sublimation 1/2 Zn2(C9H20N3)2(hmds)2(s) → ZnC15H38N4Si2(g) (C9H20N3 has SMILES CCN(CC)C(=[N-])N(CC)CC), molecular crystal, space group P-1, Z = 2 in the primitive cell by rev-vdW-DF2 (remark: this method missed its lab check on differences between like compounds; this functional's sublimation energies depend on the pseudopotentials) => E_sub (no ZPE or thermal corrections) 184.0 kJ mol⁻¹, Δ_subH at 298 K (approximated by static Δ_subE − 2RT) 179.1 kJ mol⁻¹